With DFT-HSE06, we obtain for Ta on Si's site in zinc-blende SiGe in F-43m (an ordered alloy, charge -1, spin 1, about Td symmetry, nucleus: Si with 4 Ge at 2.39 to 2.40 Å, 7.87 Å from the atom with the most spin, mean of 12 alike) a N↑ − N↓ in the atom's Voronoi cell of 0.001 electrons. With DD-PBE0 on HSE06 geometries, we obtain for the O_{C}-Ti_{Si} complex in 4H-carborundum in P6_3mc (4H polytype, charge +1, spin 1/2, on the hexagonal site of C and the quasi-cubic site of Si, about Cs symmetry, nucleus: Si with 4 C at 1.86 to 1.91 Å, 3.24 Å from the atom with the most spin) (remark: the isotropic part lacks core polarization) an isotropic hyperfine interaction with the ²⁹Si nucleus of -43.4 MHz and a b(²⁹Si) (A∥ = a + 2b) of -1.68 MHz. Calculations on the reaction Ru(PhEt)(chd)* → Ru(chd)* + PhEt* on Ru(0001) precovered with 7.5 CO per nm² (1.59 nm² cell, PhEt: ethylbenzene, chd: 1,3-cyclohexadiene) with harmonic transition-state theory on r2SCAN+rVV10//rev-vdW-DF2 (remark: the same calculation in rev-vdW-DF2 missed its lab check on clean surfaces' barriers; DFT didn't follow the whole path; the saddle is mainly another motion than the bond's breaking; may be too fast, as any rise to the separated fragments isn't counted) yield a log10 of the forward rate constant in s⁻¹ at 200 °C of 0.9, a log10 of the forward rate constant in s⁻¹ at 300 °C of 2.9 and a log10 of the forward rate constant in s⁻¹ at 400 °C of 4.3. With DFT-PBEsol, we obtain for the band of the bend of OH bonded to Si (mixed with the Si-O stretch of OH bonded to Si; motion of the slab's own bonds; the lower in wavenumber of 2 such; one mode per cell) at the reacting site before the step Hf-O-H* + SiMe3(NMe2) → Hf-O-SiMe3* + HNMe2 (earlier: HfCl4 binds at O-H and loses Cl as HCl, then H2O replaces the grafted group's Cl with OH, releasing HCl (three times)) on (101)-oriented alpha-cristobalite SiO2 with 4.9 Q3 Si-OH surface sites per nm² (1.6 nm² cell) (remark: such values missed their lab check in r2SCAN+rVV10) a vibrational frequency in the harmonic approximation of 990 cm⁻¹. Calculations on an O atom (neighbours Zn at 2.04 Å (which has 4 O), In at 2.19 Å (5 O), In at 2.22 Å (5 O), Zn at 2.27 Å (4 O); 3.88 Å from the defect) at interstitial H (charge -1; as H on metal; nearest metals In at 1.9 Å, In at 2.0 Å, In at 3.0 Å, Zn at 3.5 Å and Zn at 3.6 Å) in amorphous In-Ga-Zn oxide (In:Ga:Zn = 2:1:3) with DFT-r2SCAN (remark: such values missed their lab check; a learned potential made the glass; usually not the lowest form at this charge; includes a lasting rearrangement of the glass) yield a ¹⁷O quadrupole coupling constant (C_Q) of 2.98 MHz and a quadrupolar asymmetry of 0.70. With r2SCAN+rVV10//rev-vdW-DF2, we obtain for the loss of one H atom from adsorbed CH3CH to the Si/Ti-terminated Ti5Si3(0001) surface, leaving CH3C* and H* (remark: not checked against measurements; run without spin, with rev-vdW-DF2's change with spin added; the program warned about an electronic state) a ΔEr (each adsorbed species calculated separately) of -1.15 eV. With HSE06 (partly with r2SCAN force constants) + T-matrix, we obtain for interstitial Al in zinc-blende GaAs in F-43m (charge +1) (remark: not checked against measurements; the defect's scattering is probably a little low; a charged defect's resonance can depend on the cell's size) a f_res,min from the phonon scattering phase shifts, sharp or broad resonance of 3.8 THz. With DFT-r2SCAN, we obtain for Au_{C} in AlTa2C in P6_3/mmc an Au magnetic moment of 0 μB, a relaxation volume of 23.2 Å3, a shortest Au-Ta interatomic distance of 2.48 angstrom and a shortest Au-C interatomic distance of 3.09 angstrom. Calculations on a Ga atom (with a share of the trapped electrons; neighbours O at 1.83, 1.90 and 1.96 Å; nearest metal Ga at 2.41 Å; 2.01 Å from the defect) at an O vacancy (charge 0; the missing O was bonded to 3 Ga; nearest metals Ga at 1.6 Å, Ga at 2.0 Å, Ga at 2.1 Å, In at 3.3 Å and Ga at 3.4 Å) in amorphous In-Ga mixed oxide with a molar In-to-Ga ratio of 1:2 with HSE06 ΔSCF on r2SCAN geometries (remark: not checked against measurements; a learned potential made the glass; includes a lasting rearrangement of the glass) yield a gallium 2p core-level binding energy minus its mean value in the film without defects of -0.81 eV. Calculations on H_i near the SiO2/Si0.5Ge0.5(001) interface, Si0.5Ge0.5 coherently strained to Si (0.6 Å into the amorphous SiO2 from interface 1, bonded to 2 Si at charge +1, bonded to 1 Si at charge -1) with TASK (remark: one site in one model; its rebonding leaves an atom further out short of a bond; the same calculation in HSE06 missed its lab check) yield a spacing of the (q/q−1) and (q+1/q) charge transition levels, U_eff = ε(q/q−1) − ε(q+1/q), at q = 0 of 0.03 eV. With DFT-PBEsol, we obtain for Sn diffusion along the coincidence interface of Ru(0001) with Ti-terminated TiN(111) (matched at 16:13 surface cells, rotated by 13.9°, TiN strained by 0.3% and 0.3%) (remark: the same calculation in r2SCAN missed its lab check; an idealized interface) an excess energy of Sn on a substitutional site over the most favorable Sn configuration there of 0.00 eV and an energy of the Sn_Ru–V_Ru pair relative to the most stable Sn state there of 1.46 eV. Calculations on gaseous ZnH(SiMe3) (name: hydrido(trimethylsilyl)zinc) with G0W0@ωB97X-D3(BJ)//ωB97X-D3(BJ) (remark: not checked against measurements) yield a binding energy of occupied level 2 counted down from the HOMO, degenerate levels counted once of 10.8 eV, a binding energy of occupied level 3 counted down from the HOMO, degenerate levels counted once of 11.6 eV, a binding energy of occupied level 4 counted down from the HOMO, degenerate levels counted once of 13.7 eV, a binding energy of occupied level 5 counted down from the HOMO, degenerate levels counted once of 14.4 eV, a binding energy of occupied level 6 counted down from the HOMO, degenerate levels counted once of 15.4 eV and a binding energy of occupied level 7 counted down from the HOMO, degenerate levels counted once of 16.8 eV.